{"formula": "cubic PbHfO₃", "sg": "Pm-3m, cubic", "xc": "r2SCAN", "average electron effective mass [mₑ]": 0.30}